With r2SCAN, we obtain for DyHO (R-3m) a r2SCAN high-frequency relative permittivity of 4.40.
Calculations on Pb$_2$ZrS$_4$ (Pbam, #55) with r2SCAN+rVV10 yield a calculated bandgap of 1.2 eV.
With r2SCANh, we obtain for NiIrO$_4$ (Cmmm, #65) a ΔH$_f$ of -1.0 eV per atom.
Calculations on the (110) LiCa$_4$Ga surface (F$\bar{4}$3m, #216) with r2SCAN yield a surface energy per unit area of 0.6 J/m².
With r2SCAN+U, we obtain for the (02-3) surface of Nd8Cr7IrO24 (P-1) (remark: 4f levels left out) an ionization potential (IP) of 4.7 eV.
With r2SCAN+rVV10, we obtain for the (411) Sm$_3$Au$_3$Sb$_4$ surface (I$\bar{4}$3d, #220) (remark: may be polar) a surface energy per unit area of 1.2 J/m².
With r2SCAN, we obtain for BaLaCuO$_2$(BO$_3$) (P4bm, #100) a modulus of rigidity of 60 GPa and a modulus of elasticity in tension of 154 GPa.
Calculations on Ti$_2$VIn (Cmcm, #63) with r2SCAN+rVV10 (remark: the magnetic order is undecided) yield a magnetic moment of 0.0 μB/atom.
Calculations on NaSr$_7$Cu$_8$O$_{16}$ (I4/mmm, #139) with r2SCAN+U yield a bulk modulus B of 116 GPa.
Calculations on La$_7$ScTa$_8$O$_8$N$_{16}$ (P1, #1) with HSE06 yield a calculated bandgap of 2.1 eV.
With r2SCAN, we obtain for La$_{35}$YMo$_6$O$_{72}$ (P1, #1) a ΔH$_f$ of -3.4 eV per atom.
With a hydrogen-like model (on r2SCAN's band mass), we obtain for Al replacing Si in Ag$_2$CdSiTeS$_3$ (Cm, #8) (remark: a hydrogen-like estimate) an acceptor ionization energy of 0.11 eV and a depth of the defect's deepest level from the nearer band edge of 0.11 eV.